1. BeCd₃Te₄ (I4̄2m): PET-OMAD-S (machine-learned potential) single-crystal elastic constant C44 24.16 GPa, Poisson's ratio (Hill) 0.321, polycrystalline longitudinal sound velocity 3.394 km/s, polycrystalline transverse sound velocity 1.741 km/s, Debye temperature ΘD from the average sound velocity 185.5 K
2. MgZnSi (F4̄3m): GAM single-crystal elastic constant C44 42.67 GPa, orientationally averaged unscreened plasma frequency 4.031 eV, mean ρ0 × λ over crystal directions 24.20 10⁻¹⁶ Ω m², Poisson's ratio (Hill) 0.303, polycrystalline longitudinal sound velocity 5.378 km/s, polycrystalline transverse sound velocity 2.859 km/s
3. Ta₂MoPd (P4/mmm): PET-MAD-S 1.6 (machine-learned potential) single-crystal elastic constant C44 78.79 GPa, Poisson's ratio (Hill) 0.352, polycrystalline longitudinal sound velocity 4.473 km/s, polycrystalline transverse sound velocity 2.138 km/s, Debye temperature ΘD from the average sound velocity 280.6 K
4. CaPdH₆ (R3̄m): PET-MAD-S 1.6 (machine-learned potential) single-crystal elastic constant C44 21.78 GPa, Poisson's ratio (Hill) 0.237, polycrystalline longitudinal sound velocity 4.804 km/s, polycrystalline transverse sound velocity 2.820 km/s, Debye temperature ΘD from the average sound velocity 443.2 K
5. Ti₃InN₂ (P6₃/mmc): SevenNet-l3i5 (machine-learned potential) single-crystal elastic constant C44 60.91 GPa, Poisson's ratio (Hill) 0.296, polycrystalline longitudinal sound velocity 6.779 km/s, polycrystalline transverse sound velocity 3.649 km/s, Debye temperature ΘD from the average sound velocity 518.4 K
6. Sr₃CaH₈ (I4/mmm): SevenNet-0 (machine-learned potential) single-crystal elastic constant C44 23.14 GPa, Poisson's ratio (Hill) 0.230, polycrystalline longitudinal sound velocity 4.883 km/s, polycrystalline transverse sound velocity 2.890 km/s, Debye temperature ΘD from the average sound velocity 380.4 K
7. Au₂PtZn₄ (R3̄m): PET-MAD-S 1.6 (machine-learned potential) single-crystal elastic constant C44 18.54 GPa, Poisson's ratio (Hill) 0.399, polycrystalline longitudinal sound velocity 3.238 km/s, polycrystalline transverse sound velocity 1.326 km/s, Debye temperature ΘD from the average sound velocity 176.1 K
8. NbGe₂ (I4/mmm): MACE-MPA-0 (machine-learned potential) single-crystal elastic constant C44 97.36 GPa, Poisson's ratio (Hill) 0.267, polycrystalline longitudinal sound velocity 5.903 km/s, polycrystalline transverse sound velocity 3.327 km/s, Debye temperature ΘD from the average sound velocity 431.1 K